DFT results

According to r2SCAN, AgCuHgSe2SiTe2 in Aem2 (remark: doubtful: the cell and its end members may not have kept one structure) has an enthalpy of mixing ΔH_mix from the Aem2 end members Cu2HgSiSe2Te2 and Ag2HgSiSe2Te2 of -13.07 meV atom⁻¹.